{"formula": "the aqueous cleavage of the Sn-O bond of Sn(OH)-OSnOH (a cluster model of SnO) by HCl", "case": "3 further explicit waters, etchant at 1 mol/L, its parts already together, a path on which the metal first binds the new group", "xc": "ωB97M-V/C-PCM//B3LYP-D4", "remark": "this method missed its lab check; the change with temperature is unreliable; rough, as its top isn't a saddle; the metal has fewer neighbors than in many solids, so may react far more easily than its film; the metal may hold too few waters; ωB97M-V's barriers on metals are below measured ones; forms with a further bridge, which can be much lower, were left out", "per-bond log10 TST rate (rate in s⁻¹) for 1 M preassociated etchant at T = 80 °C": 10.7}
{"formula": "Si-N bond-breaking step in wet etching of SiCN (modeled by the Si(NH2)3-N(CH3)SiH3 cluster) by liquid water", "case": "in neat water with 3 additional explicit waters, associative route", "xc": "LC-ωPBE-D3(BJ)/SMD//B3LYP-D4", "remark": "this method missed its lab check; the change with temperature is unreliable; ωB97M-V's Si-N barriers are far below those from measured etch rates", "log10 of the Eyring rate constant per bond (s⁻¹) in pure water at 80 °C": -0.5}
{"formula": "reaction in which aqueous H2O2 retains its O–O bond while splitting the Zr–N bond of a ZrF3-NHZr(OH)3 cluster mimicking an oxidized zirconium nitride surface", "case": "3 additional explicit water molecules, 1 M etchant, pathway in which the metal first binds the incoming group", "xc": "LC-ωPBE-D3(BJ)/SMD//B3LYP-D4", "remark": "this method missed its lab check; the change with temperature is unreliable; the metal has fewer neighbors than in many solids, so may react far more easily than its film; the metal may hold too few waters; ωB97M-V's barriers on metals are below measured ones; forms with a further bridge, which can be much lower, were left out", "log10 k (Eyring, per bond, k in s⁻¹, 80 °C, 1 M etchant)": 2.6}
{"formula": "Ta–N bond cleavage in TaO(OH)2-NHTaO(OH)2 (a cluster model of an oxidized tantalum nitride surface) by OH⁻ in aqueous solution", "case": "3 more waters included explicitly, 1 mol dm⁻³ etchant, proceeds by hydrolysis", "xc": "PBE0-D3(BJ)/SMD//B3LYP-D4", "remark": "this method missed its lab check; the change with temperature is unreliable; the metal has fewer neighbors than in many solids, so may react far more easily than its film; the metal may hold too few waters; ωB97M-V's barriers on metals are below measured ones; forms with a further bridge, which can be much lower, were left out", "log10 k (Eyring, per bond, k in s⁻¹, 80 °C, 1 M etchant)": 7.3}
{"formula": "the aqueous cleavage of the Si-Si bond of SiH(OSiH3)(SiH3)-SiH3 (a cluster model of silicon's native oxide) by HF with H3O⁺", "case": "3 further explicit waters, etchant at 1 mol/L, its parts already together, direct path with no adduct", "xc": "r²SCAN-D4/SMD//B3LYP-D4", "remark": "this method missed its lab check; the change with temperature is unreliable", "per-bond log10 TST rate (rate in s⁻¹) for 1 M preassociated etchant at T = 80 °C": -7.7}
{"formula": "Sc–O bond cleavage in Sc(OH)2(H2O)-OSc(OH)2(H2O) (a cluster model of Sc2O3) by HF together with H3O⁺ in aqueous solution", "case": "with 3 extra waters treated explicitly, 1 mol L⁻¹ preassembled etchant, metal first coordinates the incoming group", "xc": "LC-ωPBE-D3(BJ)/SMD//B3LYP-D4", "remark": "this method missed its lab check; the change with temperature is unreliable; the metal has fewer neighbors than in many solids, so may react far more easily than its film; the metal may hold too few waters; ωB97M-V's barriers on metals are below measured ones; forms with a further bridge, which can be much lower, were left out", "per-bond log10 TST rate (rate in s⁻¹) for 1 M preassociated etchant at T = 80 °C": 5.8}
{"formula": "Sn–N hydrolysis step in wet etching of surface-oxidized tin nitride by pure water (SnF3-NHSn(OH)3 cluster)", "case": "neat H₂O, hydrolytic route, 3 added explicit H₂O", "xc": "r²SCAN-D4/SMD//B3LYP-D4", "remark": "this method missed its lab check; the change with temperature is unreliable; the metal has fewer neighbors than in many solids, so may react far more easily than its film; the metal may hold too few waters; ωB97M-V's barriers on metals are below measured ones; forms with a further bridge, which can be much lower, were left out", "log10 of the Eyring rate constant per bond (s⁻¹) in pure water at 80 °C": -0.5, "log10 of the Eyring rate constant per bond (s⁻¹) in pure water at 160 °C": 2.1}
{"formula": "H2O2/F⁻-mediated oxidation of the Ge-Ge bond of GeH(OH)2-GeH3 (cluster model for Ge) in water", "case": "3 more explicit waters, c(etchant) = 1 mol/L, etchant preassembled, oxidation in multiple steps", "xc": "LC-ωPBE-D3(BJ)/SMD//B3LYP-D4", "remark": "this method missed its lab check; the change with temperature is unreliable; ωB97M-V's barriers for Ge and SiGe are far above those from measured etch rates", "per-bond log10 TST rate (rate in s⁻¹) for 1 M preassociated etchant at T = 80 °C": -11.4}
{"formula": "the aqueous cleavage of the Si-C bond of Si(OH)F2-CH3 (a cluster model of a low-k organosilicate) by OH⁻ with N(CH3)4⁺", "case": "3 further explicit waters, etchant at 1 mol/L, its parts already together, associative path", "xc": "ωB97M-V/C-PCM//B3LYP-D4", "remark": "this method missed its lab check; the change with temperature is unreliable", "per-bond log10 TST rate (rate in s⁻¹) for 1 M preassociated etchant at T = 80 °C": -8.7}
{"formula": "the aqueous cleavage of the Sn-O bond of Sn(OH)3-OSn(OH)3 (a cluster model of SnO2) by HF2⁻ with NH4⁺", "case": "3 further explicit waters, etchant at 1 mol/L, its parts already together, a path on which the metal first binds the new group", "xc": "r²SCAN-D4/SMD//B3LYP-D4", "remark": "this method missed its lab check; the change with temperature is unreliable; the metal has fewer neighbors than in many solids, so may react far more easily than its film; the metal may hold too few waters; ωB97M-V's barriers on metals are below measured ones; forms with a further bridge, which can be much lower, were left out", "per-bond log10 TST rate (rate in s⁻¹) for 1 M preassociated etchant at T = 80 °C": 5.0}
{"formula": "the aqueous cleavage of the Si-O bond of Si(OH)3-OGa(OH)2(H2O) (a cluster model of a silicate of Ga) by F⁻", "case": "3 further explicit waters, etchant at 1 mol/L, associative path", "xc": "r²SCAN-D4/SMD//B3LYP-D4", "remark": "this method missed its lab check; a lower path may exist; the metal has fewer neighbors than in many solids, so may react far more easily than its film; the metal may hold too few waters; forms with a further bridge, which can be much lower, were left out", "log10 k (Eyring, per bond, k in s⁻¹, 25 °C, 1 M etchant)": 1.1}
{"formula": "cleavage of the Si–N bond by aqueous H2F3⁻ in the Si(CH3)2(NH2)-NHSiH3 cluster model of SiCN", "case": "3 additional explicit H₂O, etchant at 1 mol L⁻¹, associative reaction path", "xc": "PBE0-D3(BJ)/SMD//B3LYP-D4", "remark": "this method missed its lab check; the change with temperature is unreliable; probably overstates the barrier, as another protonated group would leave first; ωB97M-V's Si-N barriers are far below those from measured etch rates", "log10 k (Eyring, per bond, k in s⁻¹, 80 °C, 1 M etchant)": 5.5}
{"formula": "the aqueous oxidation of the Ge-Ge bond of GeH2(OH)-GeH3 (a cluster model of germanium) by H2O2 with HF", "case": "3 further explicit waters, etchant at 1 mol/L, its parts already together, multistep oxidation", "xc": "r²SCAN-D4/SMD//B3LYP-D4", "remark": "this method missed its lab check; the change with temperature is unreliable; ωB97M-V's barriers for Ge and SiGe are far above those from measured etch rates", "per-bond log10 TST rate (rate in s⁻¹) for 1 M preassociated etchant at T = 80 °C": 0.7}
{"formula": "H3O⁺-mediated In–As bond hydrolysis in In(OH)2(H2O)–AsH2 (InAs cluster model) in aqueous solution", "case": "no further explicit waters, etchant at 1 mol/L, hydrolysis", "xc": "ωB97M-V/C-PCM//B3LYP-D4", "remark": "this method missed its lab check; the change with temperature is unreliable; the metal has fewer neighbors than in many solids, so may react far more easily than its film; the metal may hold too few waters; with so few waters the barrier may be far off; ωB97M-V's barriers on metals are below measured ones", "log10 k (Eyring, per bond, k in s⁻¹, 80 °C, 1 M etchant)": -8.8, "log10 k (Eyring, per bond, k in s⁻¹, 160 °C, 1 M etchant)": -5.1}
{"formula": "the aqueous cleavage of the Ta-O bond of TaO(OH)2-OTaO(OH)2 (a cluster model of Ta2O5) by H3PO4", "case": "4 further explicit waters, etchant at 1 mol/L, a path on which the metal first binds the new group", "xc": "PBE0-D3(BJ)/SMD//B3LYP-D4", "remark": "this method missed its lab check; the change with temperature is unreliable; the metal has fewer neighbors than in many solids, so may react far more easily than its film; the metal may hold too few waters; ωB97M-V's barriers on metals are below measured ones; forms with a further bridge, which can be much lower, were left out", "log10 k (Eyring, per bond, k in s⁻¹, 80 °C, 1 M etchant)": 4.4, "log10 k (Eyring, per bond, k in s⁻¹, 160 °C, 1 M etchant)": 5.8}
{"formula": "aqueous cleavage of the Zn-O bond of Zn(OH)(H2O)2-OSn(OH)3 (a cluster model of an oxide of In, Ga, Zn or Sn, such as IGZO or ITO) by HF with H3O⁺", "case": "with 3 extra waters treated explicitly, 1 mol L⁻¹ preassembled etchant, metal first coordinates the incoming group", "xc": "ωB97M-V/C-PCM//B3LYP-D4", "remark": "this method missed its lab check; the change with temperature is unreliable; the metal has fewer neighbors than in many solids, so may react far more easily than its film; the metal may hold too few waters; ωB97M-V's barriers on metals are below measured ones; forms with a further bridge, which can be much lower, were left out", "per-bond log10 TST rate (rate in s⁻¹) for 1 M preassociated etchant at T = 80 °C": 4.7}
{"formula": "V–O bond cleavage in VO(OH)2-OVO(OH)2 (a cluster model of V2O5) by F⁻ in aqueous solution", "case": "3 additional explicit water molecules, 1 M etchant, pathway in which the metal first binds the incoming group", "xc": "r²SCAN-D4/SMD//B3LYP-D4", "remark": "this method missed its lab check; the change with temperature is unreliable; the vibrations don't confirm a saddle; the metal has fewer neighbors than in many solids, so may react far more easily than its film; the metal may hold too few waters; ωB97M-V's barriers on metals are below measured ones; forms with a further bridge, which can be much lower, were left out", "log10 k (Eyring, per bond, k in s⁻¹, 80 °C, 1 M etchant)": 4.6}
{"formula": "the aqueous cleavage of the Ge-Ge bond of Ge(OH)-Ge at a corner of a ten-atom cage cut from germanium and capped with H, as on a (111) face (a cluster model of germanium) by water", "case": "3 further explicit waters, in pure water, associative path", "xc": "PBE0-D3(BJ)/SMD//B3LYP-D4", "remark": "this method missed its lab check; the change with temperature is unreliable; ωB97M-V's barriers for Ge and SiGe are far above those from measured etch rates", "log10 of the Eyring rate constant per bond (s⁻¹) in pure water at 80 °C": -8.7, "log10 of the Eyring rate constant per bond (s⁻¹) in pure water at 160 °C": -6.3}
{"formula": "aqueous oxidation of the Si-H bond of Si(OH)-H on an edge of a ten-atom cage cut from silicon and capped with H, as on a (100) face (a cluster model of silicon) by ClO⁻", "case": "reactants plus 3 explicit H2O, etchant conc. 1 M, multistep oxidative route", "xc": "r²SCAN-D4/SMD//B3LYP-D4", "remark": "this method missed its lab check; the change with temperature is unreliable; only the oxidant's O transfer was searched, and its Cl transfer may be much faster", "log10 k (Eyring, per bond, k in s⁻¹, 80 °C, 1 M etchant)": 6.6}
{"formula": "wet-etch step in which aqueous H3O⁺ breaks the Si-F bond of Si(SiH3)3-F (a model cluster for silicon previously etched with a halogen) by acid hydrolysis", "case": "with 2 extra water molecules treated explicitly, 1 mol L⁻¹ etchant, direct pathway involving no adduct", "xc": "r²SCAN-D4/SMD//B3LYP-D4", "remark": "this method missed its lab check; the change with temperature is unreliable; probably too high, as the hydronium must stay beside the bond", "log10 k (Eyring, per bond, k in s⁻¹, 80 °C, 1 M etchant)": -0.6, "log10 k (Eyring, per bond, k in s⁻¹, 160 °C, 1 M etchant)": 0.3}
{"formula": "the aqueous cleavage of the Si-N bond of Si(NHSiH3)2F-NHSiH3 (a cluster model of silicon nitride) by HF with H3PO4", "case": "3 further explicit waters, etchant at 1 mol/L, its parts already together, associative path", "xc": "r²SCAN-D4/SMD//B3LYP-D4", "remark": "this method missed its lab check; the change with temperature is unreliable; another of the molecules may react from a side branch more easily; rough, as its top isn't a saddle; ωB97M-V's Si-N barriers are far below those from measured etch rates", "per-bond log10 TST rate (rate in s⁻¹) for 1 M preassociated etchant at T = 80 °C": 6.4, "per-bond log10 TST rate (rate in s⁻¹) for 1 M preassociated etchant at T = 160 °C": 5.8}
{"formula": "Si-N cleavage reaction in the SiN_x wet etch by aqueous HF (model cluster SiF3-NHSiH3)", "case": "1 explicit waters beyond the reactants, c(etchant) = 1 mol/L, associative", "xc": "LC-ωPBE-D3(BJ)/SMD//B3LYP-D4", "remark": "this method missed its lab check; the change with temperature is unreliable; rough, as its top isn't a saddle; ωB97M-V's Si-N barriers are far below those from measured etch rates", "log10 k (Eyring, per bond, k in s⁻¹, 80 °C, 1 M etchant)": 4.0}
{"formula": "cleavage of the Si–Ge bond by aqueous HF2⁻ in the Si(SiH3)2(OH)-GeH3 cluster model of SiGe", "case": "3 additional explicit H₂O, etchant at 1 mol L⁻¹, associative reaction path", "xc": "ωB97M-V/C-PCM//B3LYP-D4", "remark": "this method missed its lab check; the change with temperature is unreliable; ωB97M-V's barriers for Ge and SiGe are far above those from measured etch rates", "log10 k (Eyring, per bond, k in s⁻¹, 80 °C, 1 M etchant)": 4.3}
{"formula": "cleavage of the Sn–O bond by aqueous HF2⁻ in the Sn(OH)3-OSn(OH)3 cluster model of SnO2", "case": "6 additional explicit water molecules, 1 M etchant, pathway in which the metal first binds the incoming group", "xc": "r²SCAN-D4/SMD//B3LYP-D4", "remark": "this method missed its lab check; the change with temperature is unreliable; the metal has fewer neighbors than in many solids, so may react far more easily than its film; the metal may hold too few waters; ωB97M-V's barriers on metals are below measured ones; forms with a further bridge, which can be much lower, were left out", "log10 k (Eyring, per bond, k in s⁻¹, 80 °C, 1 M etchant)": 5.0}